{"formula": "interface-adjacent O vacancy in the SiO2/4H-SiC(1-100) heterostructure", "case": "z = 2.0 Å into a-SiO2 (z = 0 at interface 1), bonding neighbors: 2 Si", "xc": "HISS", "remark": "one site in one model; a metastable level in HSE06; the same calculation in HSE06 missed its lab check", "transition level above valence band of 4H-SiC (+2/+1) [eV]": 0.17}